First-principles data

At the MN15-L level, RhPt2Cu4Ni (space group I4/mmm) shows a density of states within about 0.2 eV of the Fermi level of 1.226 states/eV per atom. At the HSE12s level, IrGa (space group P21/c) shows a density of states within about 0.2 eV of the Fermi level of 0.367 states/eV per atom. According to DFT-r2SCAN, SrTl2As2 (space group R-3m) has a density of states within about 0.2 eV of the Fermi level of 0.051 states/eV per atom. At the AM05 level, B1 CdTe (-1.5% (110) biaxial strain) shows a density of states within about 0.2 eV of the Fermi level of 0.464 states/eV per atom, a mean Fermi velocity of 6.012 10⁵ m/s, an energy relative to the unstrained cell of 3.225 meV/atom and a mean in-plane stress, positive in tension of -1.272 GPa. According to DFT-PBEsol, TaTi2 (space group Fd-3m) has a density of states within about 0.2 eV of the Fermi level of 1.829 states/eV per atom, a spin polarisation near the Fermi level of 5.66 %, a shear modulus (Hill average) of 8.91 GPa, a Young's modulus (Hill average) of 26.16 GPa, an elastic constant C11 of 170.8 GPa and an elastic constant C12 of 119.5 GPa. According to HISS, YGaSnSi (space group P4/mmm) (+3% equibiaxial strain in (110), other strain components zero) has a density of states within about 0.2 eV of the Fermi level of 0.316 states/eV per atom, an energy relative to the unstrained cell of 20.18 meV/atom and a mean in-plane stress, positive in tension of 4.732 GPa. According to DFT-r2SCAN, B2 NiMn (space group Pm-3m) (+2% [001] uniaxial strain, lateral dimensions fixed) has a density of states within about 0.2 eV of the Fermi level of 0.498 states/eV per atom, a mean Fermi velocity of 4.329 10⁵ m/s, a spin polarisation near the Fermi level of -35.17 %, a largest spin moment on one atom of 3.900 μB, an energy relative to the unstrained cell of 3.036 meV/atom and a uniaxial stress, positive in tension of 3.817 GPa. According to DFT-r2SCAN, LaAuZnBi2 (space group P3m1) (remark: doubtful: the average over energy may be far from the value at the Fermi level itself, and can even change the other way) has a density of states within about 0.2 eV of the Fermi level of 0.045 states/eV per atom. According to DFT-r2SCAN, La2CuO4 (space group I4/mmm) (in the Gd2CuO4 lattice) has a density of states within about 0.2 eV of the Fermi level of 0.102 states/eV per atom. At the DFT-PBEsol level, Mo2IrAg2Pt3 (space group Pmm2) (-3% uniaxial strain along [001], other dimensions held) shows a density of states within about 0.2 eV of the Fermi level of 0.869 states/eV per atom, an energy relative to the unstrained cell of 17.22 meV/atom and a uniaxial stress, positive in tension of -12.88 GPa. According to DFT-r2SCAN, Ti4RuRh (space group P4/mmm) (on the lattice of Zr4RuRh) has a density of states within about 0.2 eV of the Fermi level of 1.073 states/eV per atom. At the TM level, Hf5Pb (space group Cmmm) shows a density of states within about 0.2 eV of the Fermi level of 0.853 states/eV per atom. At the SCAN level, NiVGe (space group I4/mmm) shows a density of states within about 0.2 eV of the Fermi level of 0.949 states/eV per atom. At the TASK level, Zn5Se4Te (space group Immm) (remark: doubtful) shows a density of states within about 0.2 eV of the Fermi level of 0.098 states/eV per atom. According to DFT-r2SCAN, Ti2Zr2O (space group P4/mmm) (on the lattice of Hf2Zr2O) has a density of states within about 0.2 eV of the Fermi level of 0.869 states/eV per atom, a shear modulus (Hill average) of 60.12 GPa, a Young's modulus (Hill average) of 148.8 GPa, an elastic constant C11 of 179.5 GPa, an elastic constant C12 of 68.12 GPa and an elastic constant C13 of 66.78 GPa. At the r2SCAN-L level, Mo3SiC (space group Cmcm) shows a density of states within about 0.2 eV of the Fermi level of 0.688 states/eV per atom. At the DFT-r2SCAN level, Co7Ni2Cu (space group P3m1) shows a density of states within about 0.2 eV of the Fermi level of 0.677 states/eV per atom, a spin polarisation near the Fermi level of -61.50 % and a largest spin moment on one atom of 1.887 μB. At the MN15-L level, Ta2MoFe (space group Fm-3m) shows a density of states within about 0.2 eV of the Fermi level of 0.348 states/eV per atom and a mean Fermi velocity of 4.060 10⁵ m/s. According to DFT (LDA), Fe2P-type Pt2Ge (space group P-62m) has a density of states within about 0.2 eV of the Fermi level of 0.223 states/eV per atom. At the DFT-HSE06 level, CsCl-type RhTi shows a density of states within about 0.2 eV of the Fermi level of 0.869 states/eV per atom and a mean Fermi velocity of 5.992 10⁵ m/s. According to mBEEF, TiAgCo2 (space group P4/mmm) (remark: doubtful: it relaxed to a cell whose proportions differ from the given one's by over 8%) has a density of states within about 0.2 eV of the Fermi level of 0.560 states/eV per atom, a mean Fermi velocity of 3.568 10⁵ m/s, a spin polarisation near the Fermi level of 0.70 % and a largest spin moment on one atom of 1.587 μB. At the DFT (LDA) level, PdTl6 (space group P4/mmm) shows a density of states within about 0.2 eV of the Fermi level of 0.542 states/eV per atom. At the DFT (LDA) level, CeLu2In3 (space group P4/mmm) shows a density of states within about 0.2 eV of the Fermi level of 1.652 states/eV per atom, a spin polarisation near the Fermi level of 36.32 % and a largest spin moment on one atom of 0.502 μB. At the DFT-HSE06 level, CoIn (space group C2/m) shows a density of states within about 0.2 eV of the Fermi level of 0.215 states/eV per atom, a spin polarisation near the Fermi level of 22.70 % and a largest spin moment on one atom of 1.920 μB.